Relaxed structures from a DFT study of an ordered monolayer of the thiol C6H5F9S (R-SH → RS* + H*, R = 1H,1H,2H,2H-perfluorohexyl, H* on a surface anion) on bare anatase TiO2(101)

They can include metastable forms, forms that only their symmetry keeps from distorting, and reference structures, such as a clean host or a free molecule. Many lattices were held, and may come from another functional. Learned potentials proposed many of the starting structures, and made any amorphous part.

A slab (12 C, 18 F, 10 H, 48 O, 2 S and 24 Ti atoms), relaxed in rev-vdW-DF2 with the first 18 atoms held:
114
Lattice="-5.6626 -5.1237 0 5.6626 -5.1237 0 0 0 42" pbc="T T F"
O -0.002 -8.722 1
O -1.889 -3.598 1
O 1.886 -3.598 1
O -1.889 -6.62 1.66
O 1.886 -6.62 1.66
O -0.002 -1.496 1.66
Ti -0.001 -7.128 1.878
Ti -1.889 -2.004 1.878
Ti 1.886 -2.004 1.878
Ti -0.002 -9.903 2.408
O -3.777 -5.164 2.402
O -0.002 -5.164 2.402
O 3.773 -5.164 2.402
Ti -1.89 -4.779 2.408
Ti 1.885 -4.779 2.408
O -0.001 -8.077 3.378
O -1.889 -2.953 3.378
O 1.886 -2.953 3.378
O -1.891 -5.208 4.469
O 1.887 -5.212 4.477
O -0.003 -0.089 4.477
Ti -0.002 -8.592 5.338
Ti -1.889 -3.457 5.336
Ti 1.884 -3.468 5.336
O -1.891 -8.178 5.394
O 1.885 -8.177 5.396
O -0.001 -3.052 5.395
O -3.777 -6.679 5.976
O -0.003 -6.68 5.976
O 3.772 -6.68 5.98
Ti -1.891 -6.295 6.029
Ti 1.883 -6.301 6.051
Ti 0 -1.174 6.051
O 0 -9.628 6.891
O -1.889 -4.499 6.886
O 1.881 -4.504 6.892
O -1.89 -6.711 8.004
O 1.886 -6.723 8.028
O -0.005 -1.597 8.031
Ti -0.003 -10.061 8.866
Ti -1.891 -4.911 8.854
Ti 1.882 -4.933 8.856
O -3.78 -4.537 8.929
O -0.002 -4.539 8.936
O 3.771 -4.535 8.918
O -0.003 -8.166 9.508
Ti -1.892 -7.762 9.542
O -1.891 -3.047 9.526
O 1.883 -3.045 9.516
Ti 1.877 -7.775 9.604
Ti -0.001 -2.645 9.609
O -1.899 -5.995 10.416
O 1.89 -6.001 10.431
O -0.006 -0.871 10.437
O -1.875 -8.226 11.494
O 1.881 -8.246 11.567
O -0.009 -3.114 11.565
Ti -1.892 -6.376 12.432
Ti 1.887 -6.412 12.44
O -3.784 -5.997 12.479
O -0.006 -6.007 12.466
O 3.774 -6.033 12.492
Ti -0.002 -1.299 12.479
Ti 3.776 -4.042 13.001
Ti -3.802 -4.064 13.148
Ti -0.002 -4.07 13.133
O -0.029 -9.678 13.249
O 1.906 -4.551 13.19
O -1.893 -4.554 13.256
O -1.902 -7.555 13.9
O 1.847 -7.519 13.957
O 0.029 -2.42 13.961
H 0.583 -6.36 15.267
H 2.061 -3.633 15.503
H -2.778 -5.927 15.588
S -3.869 -5.132 15.739
S 0.197 -5.13 15.71
H 2.583 -5.303 15.877
H -2.26 -3.344 16.017
C 1.871 -4.507 16.14
C -3.063 -3.766 16.64
H 1.81 -8.127 16.734
F -1.865 -7.759 17.137
C 1.978 -4.124 17.614
F 4.281 -4.722 17.707
H 1.299 -3.29 17.848
H -1.768 -4.962 17.915
C 3.394 -3.692 17.944
C -2.559 -4.202 18.016
F -0.926 -2.471 18.054
H 1.723 -4.969 18.272
H -3.373 -4.636 18.614
C -1.975 -3.023 18.771
F 2.744 -7.143 18.927
F -0.326 -6.794 19.181
C 3.549 -3.224 19.42
F 0.214 -8.904 19.588
F -2.951 -7.27 19.593
C -0.685 -7.916 19.876
F -0.355 -4.213 20.025
F 3.127 -4.236 20.238
C -1.446 -3.392 20.191
F -0.273 -1.316 20.396
F -2.425 -4.101 20.836
C -1.022 -2.207 21.114
C -0.542 -7.604 21.404
F 0.674 -7.053 21.618
F 3.519 -6.704 21.568
F -1.491 -6.736 21.817
F 1.054 -3.042 22.01
F -0.636 -8.738 22.132
C -0.178 -2.616 22.367
F -0.798 -3.598 23.06
F -0.04 -1.536 23.167

A slab (12 C, 18 F, 10 H, 48 O, 2 S and 24 Ti atoms), relaxed in rev-vdW-DF2 with the first 18 atoms held:
114
Lattice="-9.4376 5.1237 0 -1.8875 -5.1237 0 0 0 42" pbc="T T F"
O -1.889 -3.598 1
O -7.552 1.525 1
O -3.777 1.525 1
O -7.552 -1.496 1.66
O -3.777 -1.496 1.66
O -9.44 3.627 1.66
Ti -5.664 -2.004 1.878
Ti -1.889 -2.004 1.878
Ti -7.551 3.12 1.878
Ti -1.89 -4.779 2.408
O -9.439 -0.04 2.402
O -5.664 -0.04 2.402
O -1.889 -0.04 2.402
Ti -7.552 0.345 2.408
Ti -3.777 0.345 2.408
O -5.664 -2.953 3.378
O -1.889 -2.953 3.378
O -7.552 2.171 3.378
O -7.553 -0.09 4.48
O -3.776 -0.088 4.469
O -9.441 5.031 4.483
Ti -1.891 -3.478 5.319
Ti -7.551 1.653 5.336
Ti -3.778 1.666 5.337
O -3.774 -3.055 5.391
O -9.441 2.066 5.397
O -5.666 2.069 5.395
O -5.665 -1.558 5.979
O -1.888 -1.557 5.979
Ti -3.772 -1.172 6.032
O -7.554 3.564 5.981
Ti -7.557 -1.179 6.057
Ti -9.443 3.926 6.076
O -1.877 -4.5 6.891
O -7.556 0.624 6.894
O -3.777 0.625 6.881
O -7.566 -1.591 8.032
O -3.774 -1.58 8.008
O -9.434 3.531 8.052
Ti -1.888 -4.922 8.808
Ti -7.546 0.202 8.859
Ti -3.774 0.22 8.855
O -5.666 0.598 8.926
O -1.881 0.604 8.911
O -9.439 0.604 8.952
O -5.663 -3.03 9.498
O -1.888 -3.03 9.526
Ti -3.767 -2.622 9.555
O -7.553 2.079 9.567
Ti -5.667 2.483 9.617
Ti -9.445 2.447 9.687
O -7.546 -0.859 10.425
O -3.761 -0.852 10.415
O -9.431 4.298 10.429
O -3.814 -3.081 11.511
O -5.623 2.036 11.571
O -9.475 2.102 11.64
Ti -9.45 3.925 12.317
Ti -7.52 -1.255 12.441
O -9.421 -0.79 12.445
Ti -3.781 -1.245 12.456
O -1.887 -0.871 12.469
O -5.653 -0.836 12.452
Ti -3.777 -4.013 13.031
O -1.913 -4.488 13.169
Ti -5.635 1.102 13.174
O -7.529 0.612 13.268
O -3.752 0.578 13.286
Ti -9.412 0.969 13.293
O -3.786 -2.402 13.913
O -5.668 2.779 13.935
O -9.325 2.866 14.011
H -8.768 3.291 14.719
H -1.801 -3.213 15.601
S -9.596 0.135 15.585
S -5.746 0.069 15.706
H -0.675 0.3 15.696
C -1.736 -4.201 16.08
H -4.449 0.101 16.1
H -7.198 1.89 16.109
H -5.545 2.299 16.633
C -6.321 1.521 16.66
F -3.172 -2.083 17.344
F -2.367 1.102 17.494
C -1.861 -4.059 17.597
C -3.139 -3.327 17.953
H -7.47 0.299 18.03
H -10.456 1.646 18.005
H -1.864 -5.041 18.095
C -6.706 1.093 18.074
F -8.337 2.831 18.221
H -5.836 0.697 18.618
C -7.274 2.236 18.887
F -5.164 -1.61 19.115
F -6.33 3.229 19.086
C -3.32 -3.098 19.483
F -3.718 1.465 19.849
C -4.73 -2.612 19.942
F -2.385 -2.172 19.875
F -3.06 -4.274 20.133
F -8.891 0.973 20.068
C -7.791 1.77 20.284
F -8.958 3.825 20.653
F -6.816 1.005 20.865
C -8.187 2.893 21.292
C -4.8 -2.073 21.408
F -4.146 -0.897 21.52
F -6.096 -1.878 21.737
F -7.053 3.497 21.748
F -10.226 1.979 22.198
F -4.26 -2.963 22.27
C -8.991 2.404 22.542
F -8.338 1.396 23.163
F -9.119 3.439 23.402

A slab (12 C, 18 F, 10 H, 48 O, 2 S and 24 Ti atoms), relaxed in rev-vdW-DF2 with the first 18 atoms held:
114
Lattice="-5.6626 -5.1237 0 5.6626 -5.1237 0 0 0 42" pbc="T T F"
O -0.002 -8.722 1
O -1.889 -3.598 1
O 1.886 -3.598 1
O -1.889 -6.62 1.66
O 1.886 -6.62 1.66
O -0.002 -1.496 1.66
Ti -0.001 -7.128 1.878
Ti -1.889 -2.004 1.878
Ti 1.886 -2.004 1.878
Ti -0.002 -9.903 2.408
O -3.777 -5.164 2.402
O -0.002 -5.164 2.402
O 3.773 -5.164 2.402
Ti -1.89 -4.779 2.408
Ti 1.885 -4.779 2.408
O -0.001 -8.077 3.378
O -1.889 -2.953 3.378
O 1.886 -2.953 3.378
O -1.892 -5.212 4.478
O 1.887 -5.207 4.47
O -0.002 -0.092 4.488
Ti -0.007 -8.613 5.332
Ti -1.888 -3.468 5.336
Ti 1.884 -3.445 5.323
O -1.892 -8.178 5.396
O 1.884 -8.178 5.393
O -0.003 -3.051 5.4
O -3.777 -6.681 5.985
O -0.004 -6.677 5.971
O 3.77 -6.681 5.984
Ti 1.879 -6.307 6.022
Ti -1.882 -6.3 6.055
Ti -0.007 -1.185 6.099
O -0.011 -9.617 6.899
O -1.884 -4.502 6.892
O 1.877 -4.492 6.883
O -1.886 -6.715 8.036
O 1.875 -6.699 8.007
O -0.001 -1.584 8.055
Ti 1.879 -4.864 8.8
Ti -0.018 -10.075 8.861
Ti -1.888 -4.924 8.859
O -3.786 -4.517 8.915
O 3.767 -4.515 8.928
O -0.005 -4.531 8.96
O -0.004 -8.151 9.544
Ti 1.877 -7.772 9.53
O -1.894 -3.033 9.509
O 1.88 -3.035 9.543
Ti -1.881 -7.755 9.625
Ti -0.016 -2.662 9.727
O -1.926 -5.975 10.431
O 1.899 -5.967 10.403
O -0.02 -0.836 10.452
O 1.927 -8.179 11.528
O -1.878 -8.202 11.591
O -0.037 -3.063 11.615
Ti 1.84 -6.232 12.29
O -0.029 -5.943 12.4
Ti -1.889 -6.382 12.466
O 3.755 -5.968 12.502
O -3.791 -5.938 12.456
Ti -0.046 -1.295 12.458
Ti -3.791 -4.059 12.994
O 1.872 -4.504 13.193
Ti 3.798 -4.021 13.187
O 0.014 -9.627 13.277
O -1.942 -4.508 13.325
Ti -0.032 -4.058 13.403
O 1.765 -7.472 13.942
O -1.897 -7.476 13.966
O -0.037 -2.32 14.001
H 1.183 -7.086 14.658
S 0.21 -5.209 15.519
H 5.014 -5.666 15.597
H -2.202 -5.352 15.586
S 3.728 -5.243 15.67
C -1.417 -5.183 16.339
H -1.466 -2.997 16.419
H -1.132 -8.297 16.665
F 1.76 -8.322 16.788
H -1.436 -6.019 17.049
C 3.979 -4.047 17.039
H 2.121 -2.891 17.026
C -1.611 -3.861 17.086
C 2.624 -3.654 17.64
H 1.954 -4.527 17.688
C -2.995 -3.737 17.699
H 4.593 -4.572 17.783
H -0.864 -3.787 17.891
F -3.503 -4.97 18.045
F 3.31 -6.798 18.684
F 0.728 -6.595 18.772
F 0.733 -1.936 18.89
C -3.009 -2.845 18.976
F -2.039 -7.148 19.072
C 2.793 -3.131 19.053
F 0.425 -8.692 19.446
C 1.245 -7.604 19.54
C 1.449 -2.74 19.744
F 3.387 -4.088 19.847
F 0.726 -3.893 19.927
F -2.299 -3.499 19.947
F -3.504 -5.912 20.92
C 1.214 -7.141 21.034
C 1.578 -2.008 21.119
F -0.604 -1.012 21.101
F -0.003 -6.618 21.304
F 2.156 -6.2 21.264
F 1.426 -8.188 21.86
F 2.371 -2.749 21.946
C 0.232 -1.747 21.869
F -0.378 -2.904 22.205
F 0.498 -1.056 23.001

A slab (6 C, 9 F, 5 H, 32 O, 1 S and 16 Ti atoms), relaxed in rev-vdW-DF2 with the first 12 atoms held:
69
Lattice="1.8875 5.1237 0 -7.5501 0 0 0 0 42" pbc="T T F"
O -3.777 1.525 1
O -0.002 1.525 1
O -5.664 3.627 1.66
O -1.889 3.627 1.66
Ti -3.776 3.12 1.878
Ti -0.001 3.12 1.878
Ti -3.777 0.345 2.408
Ti -0.002 0.345 2.408
O -3.777 5.083 2.402
O -0.002 5.083 2.402
O -3.776 2.171 3.378
O -0.001 2.171 3.378
O -5.665 5.033 4.475
O -1.888 5.035 4.47
Ti -3.779 1.662 5.338
Ti -0.002 1.652 5.337
O -5.667 2.067 5.394
O -1.89 2.067 5.392
O -3.779 3.565 5.974
O -0.004 3.566 5.978
Ti -1.889 3.949 6.031
Ti -5.668 3.945 6.051
O -3.785 0.618 6.887
O -0.004 0.615 6.89
O -5.666 3.519 8.03
O -1.901 3.525 8.01
Ti -3.789 0.197 8.857
Ti -0.01 0.178 8.86
O -5.673 0.575 8.936
O -1.897 0.582 8.914
O -3.786 2.07 9.522
O -0.009 2.072 9.513
Ti -5.677 2.466 9.614
Ti -1.893 2.475 9.554
O -5.684 4.245 10.432
O -1.89 4.238 10.421
O -1.892 1.996 11.517
O -5.681 1.996 11.568
Ti -1.9 3.847 12.443
Ti -5.671 3.82 12.456
O -3.79 4.242 12.452
O -0.012 4.22 12.475
Ti -1.902 1.066 13.038
Ti -5.687 1.047 13.162
O -3.773 0.544 13.262
O -0.032 0.555 13.285
O -1.925 2.683 13.918
O -5.665 2.716 13.953
H -3.389 3.836 15.224
H 1.611 4.558 15.513
S -3.593 5.116 15.636
H -0.117 1.882 16.16
C -5.266 4.887 16.315
F -2.366 0.681 16.59
C -0.048 1.091 16.928
H -5.212 4.102 17.08
F -1.825 3.263 17.531
C -1.413 0.933 17.564
H -6.887 1.421 17.703
F -4.216 1.993 18.048
C -1.859 2.185 18.376
F 0.462 4.976 18.428
C -3.272 2.13 19.034
F -3.697 4.499 19.102
F -0.937 2.386 19.373
F -3.342 1.054 19.867
C -3.687 3.383 19.872
F -4.941 3.183 20.341
F -2.859 3.577 20.916

A slab (6 C, 9 F, 5 H, 32 O, 1 S and 16 Ti atoms), relaxed in rev-vdW-DF2 with the first 12 atoms held:
69
Lattice="1.8875 5.1237 0 -7.5501 0 0 0 0 42" pbc="T T F"
O -3.777 1.525 1
O -0.002 1.525 1
O -5.664 3.627 1.66
O -1.889 3.627 1.66
Ti -3.776 3.12 1.878
Ti -0.001 3.12 1.878
Ti -3.777 0.345 2.408
Ti -0.002 0.345 2.408
O -3.777 5.083 2.402
O -0.002 5.083 2.402
O -3.776 2.171 3.378
O -0.001 2.171 3.378
O -5.665 5.033 4.476
O -1.889 5.035 4.47
Ti -3.78 1.663 5.337
Ti -0.003 1.652 5.335
O -5.668 2.066 5.395
O -1.891 2.067 5.393
O -3.78 3.565 5.974
O -0.005 3.566 5.978
Ti -1.89 3.949 6.03
Ti -5.669 3.945 6.052
O -3.786 0.618 6.887
O -0.006 0.616 6.89
O -5.667 3.522 8.03
O -1.901 3.527 8.01
Ti -3.791 0.202 8.855
Ti -0.011 0.182 8.858
O -5.675 0.582 8.933
O -1.9 0.585 8.918
O -3.788 2.073 9.523
O -0.011 2.077 9.513
Ti -5.679 2.471 9.615
Ti -1.895 2.479 9.553
O -1.901 4.243 10.42
O -5.681 4.25 10.432
O -1.887 2.007 11.52
O -5.684 2.002 11.568
Ti -1.903 3.86 12.441
Ti -5.678 3.83 12.457
O -0.018 4.238 12.461
O -3.794 4.253 12.463
Ti -1.904 1.077 13.04
Ti -5.699 1.054 13.162
O -3.774 0.559 13.257
O -0.037 0.557 13.31
O -5.69 2.729 13.944
O -1.926 2.696 13.921
H -2.975 4.059 15.345
S -5.36 0.159 15.676
H -5.582 4.105 15.658
H -0.455 1.45 16.109
C -5.031 4.687 16.409
F -0.401 4.837 16.594
C -0.178 0.755 16.923
H -4.756 4.031 17.244
F -2.851 2.174 17.463
C -1.455 0.248 17.562
H 0.391 1.323 17.673
C -2.254 1.322 18.359
F 0.705 4.349 18.457
F -2.137 4.862 18.726
F -5.23 2.128 18.805
F -1.371 2.049 19.114
C -3.338 0.752 19.336
C -4.398 1.79 19.821
F -3.806 2.911 20.287
F -2.717 0.259 20.444
F -5.139 1.241 20.807

A slab (6 C, 9 F, 5 H, 32 O, 1 S and 16 Ti atoms), relaxed in rev-vdW-DF2 with the first 12 atoms held:
69
Lattice="1.8875 5.1237 0 -7.5501 0 0 0 0 42" pbc="T T F"
O -3.777 1.525 1
O -0.002 1.525 1
O -5.664 3.627 1.66
O -1.889 3.627 1.66
Ti -3.776 3.12 1.878
Ti -0.001 3.12 1.878
Ti -3.777 0.345 2.408
Ti -0.002 0.345 2.408
O -3.777 5.083 2.402
O -0.002 5.083 2.402
O -3.776 2.171 3.378
O -0.001 2.171 3.378
O -5.663 5.036 4.473
O -1.893 5.033 4.483
Ti -3.779 1.647 5.317
Ti -0.003 1.663 5.336
O -5.664 2.067 5.397
O -1.894 2.071 5.394
O -3.78 3.569 5.984
O -0.003 3.565 5.975
Ti -5.663 3.95 6.04
Ti -1.895 3.927 6.083
O -3.764 0.629 6.889
O -0.016 0.627 6.888
O -5.682 3.546 8.016
O -1.889 3.541 8.048
Ti -3.783 0.208 8.802
Ti -0.004 0.225 8.86
O -5.667 0.614 8.904
O -1.896 0.607 8.961
O -3.782 2.103 9.519
O -0.01 2.092 9.542
Ti -5.663 2.504 9.568
Ti -1.906 2.452 9.699
O -5.643 4.272 10.418
O -1.9 4.313 10.424
O -5.674 2.043 11.528
O -1.92 2.119 11.637
Ti -1.883 3.925 12.306
O 0.006 4.368 12.403
Ti -5.654 3.901 12.455
O -3.774 4.272 12.46
Ti -5.673 1.122 13.057
O -3.806 0.616 13.271
O 0.025 0.59 13.298
Ti -1.914 0.978 13.36
O -5.699 2.747 13.916
O -1.729 2.864 13.986
H -1.331 3.265 14.796
S -2.119 0.188 15.574
H 0.245 0.679 15.635
H -5.673 3.382 16.339
C -0.498 0.378 16.386
F -3.418 4.628 16.689
H -0.592 1.19 17.121
C -5.728 4.203 17.072
F -3.886 2.063 17.67
C -4.355 4.384 17.686
H 1.112 3.922 17.866
F -1.522 3.397 18.155
F -6.224 0.357 18.527
C -3.873 3.149 18.504
C -2.455 3.244 19.149
F -1.987 0.882 19.24
F -4.78 2.938 19.513
C -2.006 2.007 19.994
F -2.402 4.327 19.976
F -0.749 2.236 20.445
F -2.817 1.811 21.052

A slab (12 C, 18 F, 10 H, 80 O, 2 S and 40 Ti atoms), relaxed in rev-vdW-DF2 with the first 30 atoms held:
162
Lattice="-7.5501 -10.2475 0 5.6626 -5.1237 0 0 0 42" pbc="T T F"
O -1.89 -13.846 1
O -3.777 -8.722 1
O -0.002 -8.722 1
O -1.89 -3.598 1
O 1.886 -3.598 1
O -3.777 -11.744 1.66
O -0.002 -11.744 1.66
O -1.889 -6.62 1.66
O 1.886 -6.62 1.66
O -0.002 -1.496 1.66
Ti -1.889 -12.252 1.878
Ti -3.776 -7.128 1.878
Ti -0.001 -7.128 1.878
Ti 3.774 -7.128 1.878
Ti 1.886 -2.004 1.878
Ti -1.89 -15.026 2.408
O -5.664 -10.288 2.402
O -1.889 -10.288 2.402
Ti -3.777 -9.903 2.408
Ti -0.002 -9.903 2.408
O -3.777 -5.164 2.402
O -0.002 -5.164 2.402
O 3.773 -5.164 2.402
Ti -1.89 -4.779 2.408
Ti 1.885 -4.779 2.408
O -1.889 -13.2 3.378
O -3.776 -8.077 3.378
O -0.002 -8.077 3.378
O -1.889 -2.953 3.378
O 1.886 -2.953 3.378
O -3.774 -10.337 4.47
O -0.002 -10.34 4.475
O -1.889 -5.211 4.469
O 1.888 -5.213 4.471
O -0.002 -0.092 4.476
Ti -1.888 -13.72 5.337
Ti -3.777 -8.587 5.337
Ti 0 -8.598 5.337
Ti -1.888 -3.462 5.337
Ti 1.885 -3.464 5.337
O -3.777 -13.306 5.394
O -5.664 -8.184 5.397
O -1.888 -8.181 5.394
O 1.886 -8.179 5.393
O -0.001 -3.056 5.395
O -5.664 -11.806 5.976
O -1.889 -11.808 5.976
Ti -3.774 -11.423 6.031
O -3.777 -6.682 5.972
O -0.001 -6.681 5.973
O 3.774 -6.681 5.978
Ti -1.886 -6.299 6.03
Ti 1.884 -6.299 6.035
Ti -0.002 -11.427 6.052
Ti -0.001 -1.178 6.054
O -1.888 -14.758 6.892
O -3.779 -9.632 6.887
O -0.001 -9.633 6.888
O -1.887 -4.505 6.885
O 1.883 -4.507 6.889
O 0 -11.853 8.03
O -3.779 -11.849 8.011
O -1.892 -6.719 8.005
O 1.887 -6.724 8.017
O 0.003 -1.608 8.034
Ti -1.887 -15.197 8.862
Ti -3.782 -10.052 8.856
Ti -0.002 -10.076 8.863
O -5.666 -9.676 8.936
O -1.89 -9.669 8.916
O 1.884 -9.669 8.924
Ti -1.89 -4.924 8.857
Ti 1.884 -4.93 8.86
O -0.002 -4.545 8.932
O 3.773 -4.546 8.92
O -1.887 -13.301 9.514
O -3.78 -8.178 9.512
O -0.002 -8.173 9.505
Ti -1.887 -7.772 9.547
O -1.891 -3.054 9.525
O 1.886 -3.056 9.527
Ti -3.771 -12.898 9.555
Ti -5.669 -7.781 9.62
Ti 1.878 -7.773 9.567
Ti -0.002 -2.657 9.621
O -3.777 -11.135 10.422
O -0.008 -11.13 10.432
O -1.891 -6.007 10.417
O 1.883 -6.012 10.428
O -0.009 -0.882 10.438
O -3.761 -13.378 11.519
O 1.885 -8.257 11.537
O -1.888 -8.248 11.5
O -5.668 -8.26 11.572
O -0.001 -3.134 11.575
Ti -3.78 -11.524 12.442
Ti -1.897 -6.397 12.44
Ti -0.008 -11.561 12.476
O -1.895 -11.156 12.464
O -5.67 -11.135 12.471
Ti 1.887 -6.406 12.453
O -3.783 -6.019 12.461
O -0.004 -6.005 12.465
O 3.77 -6.024 12.466
Ti -0.001 -1.306 12.468
Ti -1.884 -9.185 13.016
Ti 3.776 -4.06 13.04
Ti 1.86 -9.189 13.066
O -3.758 -9.7 13.245
O -0.016 -9.69 13.241
Ti -5.68 -9.201 13.171
Ti -0.014 -4.082 13.166
O -1.91 -14.83 13.321
O -1.91 -4.582 13.295
O 1.905 -4.578 13.27
O -3.799 -12.691 13.923
O -1.893 -7.571 13.892
O 1.865 -7.562 13.935
O -0.028 -12.659 13.954
O -0.016 -2.411 13.953
H -4.858 -11.345 15.314
F 1.559 -10.426 15.447
H 0.86 -6.183 15.356
H -1.67 -6.354 15.593
H 0.12 -0.98 15.643
S -5.294 -10.11 15.691
S 0.302 -4.992 15.707
H -2.237 -3.753 16.029
H -2.291 -13.903 16.067
F -0.989 -9.283 16.177
C -6.879 -10.661 16.406
C -1.249 -5.694 16.364
F 3.5 -5.533 16.7
C -3.636 -5.175 16.76
C -2.238 -4.588 16.751
C -2.009 -14.573 16.899
F -0.621 -11.253 17.126
F 1.086 -8.154 17.187
H -0.992 -6.299 17.244
F 2.734 -3.047 17.157
H 0.908 -1.077 17.245
C -0.531 -9.903 17.306
F -3.641 -6.442 17.298
C 0.964 -9.474 17.539
H -1.424 -13.983 17.622
C 4.28 -4.807 17.585
H -2.01 -4.17 17.745
F -2.774 -9.705 18.069
C 3.386 -3.68 18.185
C -1.499 -9.529 18.475
F 0.293 -3.167 18.469
F 4.595 -5.661 18.631
F -3.357 -13.005 18.799
F -1.33 -8.231 18.832
F 1.78 -5.35 18.843
F 1.256 -9.581 18.875
C 2.338 -4.168 19.244
C 1.163 -3.171 19.508
F -1.279 -10.311 19.553
F 1.634 -1.914 19.687
F 2.978 -4.366 20.432
F 0.492 -3.548 20.617

A slab (12 C, 18 F, 10 H, 80 O, 2 S and 40 Ti atoms), relaxed in rev-vdW-DF2 with the first 30 atoms held:
162
Lattice="-7.5501 -10.2475 0 5.6626 -5.1237 0 0 0 42" pbc="T T F"
O -1.89 -13.846 1
O -3.777 -8.722 1
O -0.002 -8.722 1
O -1.89 -3.598 1
O 1.886 -3.598 1
O -3.777 -11.744 1.66
O -0.002 -11.744 1.66
O -1.889 -6.62 1.66
O 1.886 -6.62 1.66
O -0.002 -1.496 1.66
Ti -1.889 -12.252 1.878
Ti -3.776 -7.128 1.878
Ti -0.001 -7.128 1.878
Ti 3.774 -7.128 1.878
Ti 1.886 -2.004 1.878
Ti -1.89 -15.026 2.408
O -5.664 -10.288 2.402
O -1.889 -10.288 2.402
Ti -3.777 -9.903 2.408
Ti -0.002 -9.903 2.408
O -3.777 -5.164 2.402
O -0.002 -5.164 2.402
O 3.773 -5.164 2.402
Ti -1.89 -4.779 2.408
Ti 1.885 -4.779 2.408
O -1.889 -13.2 3.378
O -3.776 -8.077 3.378
O -0.002 -8.077 3.378
O -1.889 -2.953 3.378
O 1.886 -2.953 3.378
O -3.774 -10.336 4.47
O -0.002 -10.339 4.475
O -1.889 -5.211 4.469
O 1.887 -5.213 4.471
O -0.001 -0.091 4.476
Ti -1.887 -13.72 5.336
Ti -3.777 -8.586 5.337
Ti -0.001 -8.598 5.337
Ti -1.888 -3.462 5.337
Ti 1.886 -3.464 5.337
O -3.776 -13.305 5.393
O -5.664 -8.183 5.397
O -1.888 -8.18 5.394
O 1.886 -8.18 5.393
O -0.001 -3.056 5.395
O -5.664 -11.806 5.974
O -1.888 -11.807 5.977
Ti -3.773 -11.423 6.031
O -3.776 -6.682 5.972
O -0.001 -6.681 5.974
O 3.774 -6.682 5.977
Ti -1.886 -6.298 6.031
Ti 1.883 -6.299 6.034
Ti -0.002 -11.427 6.052
Ti -0.001 -1.178 6.052
O -1.887 -14.757 6.892
O -3.779 -9.631 6.887
O -0.001 -9.633 6.888
O -1.887 -4.504 6.886
O 1.884 -4.507 6.889
O 0.001 -11.853 8.03
O -3.778 -11.848 8.011
O -1.894 -6.718 8.007
O 1.89 -6.723 8.016
O 0.002 -1.607 8.032
Ti -1.885 -15.193 8.86
Ti -0.002 -10.075 8.863
Ti -3.781 -10.05 8.856
O -5.665 -9.673 8.935
O -1.889 -9.669 8.917
O 1.885 -9.668 8.924
Ti -1.89 -4.924 8.858
Ti 1.884 -4.93 8.86
O -0.002 -4.543 8.93
O 3.774 -4.545 8.92
O -1.887 -13.3 9.514
O -3.778 -8.177 9.517
O -0.002 -8.171 9.501
Ti -1.885 -7.771 9.55
O -1.891 -3.053 9.527
O 1.887 -3.055 9.526
Ti -3.771 -12.897 9.554
Ti -5.668 -7.779 9.621
Ti 1.878 -7.771 9.566
Ti -0.001 -2.656 9.617
O -3.777 -11.133 10.422
O -0.008 -11.128 10.433
O -1.889 -6.006 10.419
O 1.883 -6.011 10.427
O -0.007 -0.88 10.434
O -3.759 -13.374 11.519
O 1.871 -8.257 11.537
O -1.88 -8.247 11.505
O -5.667 -8.258 11.573
O 0.002 -3.131 11.571
Ti -3.776 -11.521 12.442
Ti -1.893 -6.394 12.445
Ti -0.006 -11.561 12.48
O -1.891 -11.15 12.461
O -5.667 -11.133 12.469
Ti 1.889 -6.403 12.454
O -3.783 -6.015 12.458
O -0.003 -6.002 12.472
O 3.771 -6.018 12.456
Ti 0 -1.299 12.462
Ti -1.88 -9.181 13.023
Ti 3.776 -4.057 13.039
Ti 1.859 -9.189 13.065
Ti -5.677 -9.203 13.169
Ti -0.014 -4.076 13.162
O -1.909 -14.828 13.318
O -3.754 -9.698 13.251
O -0.015 -9.693 13.274
O -1.909 -4.575 13.29
O 1.906 -4.573 13.27
O -3.796 -12.687 13.923
O -1.887 -7.565 13.897
O 1.88 -7.558 13.932
O -0.019 -2.403 13.947
O -0.027 -12.662 13.954
H -4.862 -11.353 15.321
H 0.892 -6.115 15.401
F -3.986 -5.477 15.412
H -1.621 -6.346 15.646
H 0.099 -0.987 15.645
S -5.31 -10.121 15.691
S 0.31 -4.929 15.723
H -2.264 -3.745 16.005
H -2.283 -13.905 16.114
C -6.89 -10.681 16.41
C -1.225 -5.651 16.399
F -2.099 -8.926 16.547
F 0.597 -8.441 16.53
F -0.677 -11.174 16.557
F 3.475 -5.503 16.685
C -3.628 -5.204 16.732
C -2.254 -4.563 16.747
C -2.008 -14.597 16.93
H 0.905 -1.112 17.237
H -0.956 -6.217 17.3
F 2.772 -3.016 17.265
C 0.871 -9.503 17.354
F -3.616 -6.416 17.395
C -0.452 -10.316 17.596
C 4.273 -4.835 17.6
H -1.419 -14.03 17.668
C -1.734 -9.436 17.743
H -2.059 -4.121 17.735
F -2.744 -10.199 18.215
C 3.407 -3.72 18.258
F 1.283 -9.004 18.562
F -1.518 -8.417 18.612
F 4.573 -5.743 18.605
F 0.318 -3.176 18.551
F -0.315 -11.044 18.742
F 1.77 -5.391 18.844
F -3.313 -13.1 18.919
C 2.346 -4.234 19.292
C 1.188 -3.228 19.589
F 1.677 -1.985 19.811
F 2.977 -4.489 20.473
F 0.512 -3.634 20.685
